{"compound": "zinc blende GaAs", "system": "carbon on the arsenic site adjacent to a vacant arsenic site, charge 0, C1 symmetry, local vibrational mode: the highest of 3, mainly a stretch of Ga-C", "method": "RPBE at r2SCAN's lattice", "ω_harm (64-site cell, 1 k-point) [1/cm]": 617}
{"compound": "α-cristobalite SiO2(101) surface with 4.9 single silanol groups per nm²", "system": "band of the symmetric C-H stretch of CH2 bonded to C and Mo (one mode per cell) at the reacting site after the step O-MoCl4* + BEt3 → O-MoEtCl3* + BEt2Cl (earlier: MoCl5 binds at O-H and loses Cl as HCl), 1.6 nm² cell", "method": "PBEsol", "remark": "such values missed their lab check in r2SCAN+rVV10; the product may have lower forms", "harmonic frequency [1/cm]": 3010}
{"compound": "α-quartz GeO2", "space_group": "P3121", "system": "Al on Ge's site next to P on Ge's site, charge 0, C1 symmetry, local vibrational mode: the highest of 12, mainly a stretch of O-P", "method": "HSE06 at r2SCAN's lattice", "remark": "its lab check passed, but had no case like this", "harmonic vibrational frequency [1/cm]": 1202}
{"compound": "bare ruthenium (0001) substrate", "system": "band of the rock of CH2 bonded to C and two Ru (the 3rd highest in wavenumber of 3 such; one mode per cell) at the reacting site after the step Et* → CH2=CH2* + H* (earlier: Et is adsorbed alone), 1.0 nm² cell", "method": "rev-vdW-DF2", "remark": "such values missed their lab check in r2SCAN+rVV10; the product may have lower forms", "harmonic frequency [1/cm]": 673}
{"compound": "β-Si3N4(0001) with no adsorbed species", "system": "band of the umbrella of CH3 bonded to Si (2 modes per cell) at the reacting site after the step SiMe3(NMe2) → SiMe3* + NMe2*, 1.5 nm² cell", "method": "rev-vdW-DF2", "remark": "such values missed their lab check in r2SCAN+rVV10; the product may have lower forms", "intensity-weighted average harmonic wavenumber [1/cm]": 1244}
{"compound": "Si(100)-(2×1)-H phase with all dimers doubly occupied as H–Si–Si–H", "system": "band of the bend of CH bonded to two C (mixed with the C-C stretch of CH bonded to two C; the 3rd highest in wavenumber of 7 such; 2 modes per cell) at the reacting site after the step Si-H* + CoCp2 → Si-C5H5* + CoH(C5H5), 1.2 nm² cell", "method": "rev-vdW-DF2", "remark": "the product may have lower forms", "intensity-weighted average harmonic wavenumber [1/cm]": 1072}
{"compound": "amorphous InGaZnO4 with 6.9 OH per nm²", "system": "loss peak (mostly the symmetric C-H stretch of CH3 bonded to Ga) in the infrared difference spectrum (after less before, reacting groups only, field normal to the surface, 20 cm-1 line width) of the step O-GaMe2* + H2O → O-GaMe(OH)* + CH4 (earlier: GaMe3 binds at O-H and loses Me as CH4), 1.2 nm² cell", "method": "r2SCAN+rVV10", "remark": "such values missed their lab check in r2SCAN+rVV10; one small patch, and a learned potential made the glass; the product may have lower forms", "harmonic frequency [1/cm]": 3013}
{"compound": "bare Mo(110)", "system": "band of the antisymmetric deformation of CH3 bonded to Al and Mo (the higher in wavenumber of 2 such; one mode per cell) at the reacting site after the step AlHMe2 → AlMe2* + H*, 1.1 nm² cell", "method": "r2SCAN+rVV10", "remark": "such values missed their lab check in r2SCAN+rVV10; the product may have lower forms", "harmonic frequency [1/cm]": 1417, "harmonic wavenumber after deuteration (H → D) [1/cm]": 1028}
{"compound": "hexagonal La2O3", "space_group": "P-3m1", "system": "Al on La's site next to N on O's site, charge +2, at a 4-fold site of O, C1 symmetry, local vibrational mode: the 2nd highest of 5", "method": "RPBE at r2SCAN's lattice", "remark": "its lab check passed, but had no case like this", "harmonic vibrational frequency [1/cm]": 699}
{"compound": "rock salt MgO", "system": "lithium on the magnesium site adjacent to a hydrogen interstitial, charge 0, Cs symmetry, local vibrational mode: the highest of 2, mainly a stretch of O-H", "method": "HSE06 at r2SCAN's lattice", "remark": "rough, as the stretch pulls hard on its neighbours", "harmonic vibrational frequency [1/cm]": 3604}
{"compound": "bare rhodium (111) substrate", "system": "band of the symmetric C-H stretch of CH3 bonded to Al and Rh (one mode per cell) at the reacting site after the step AlMe3 → AlMe2* + Me*, 1.0 nm² cell", "method": "r2SCAN+rVV10", "remark": "such values missed their lab check in r2SCAN+rVV10; the product may have lower forms", "harmonic frequency [1/cm]": 2943, "anharmonic frequency (Morse estimate) [1/cm]": 2811, "harmonic wavenumber after deuteration (H → D) [1/cm]": 2111}
{"compound": "AlN(10-10) fully covered with Al–OH and N–H groups (one adsorbate per top-layer Al or N)", "system": "band of the C-H stretch of CH3 bonded to N (the 3rd highest in wavenumber of 3 such; one mode per cell) at the reacting site after the step O-H* + Hf(NMe2)4 → O-Hf(NMe2)3* + HNMe2, 0.9 nm² cell", "method": "rev-vdW-DF2", "remark": "the product may have lower forms", "harmonic frequency [1/cm]": 2822}